Compound  Space group  Method  Electron effective mass m* [m_0]
AgCuIn2SSe3  P1, #1  AK13  0.15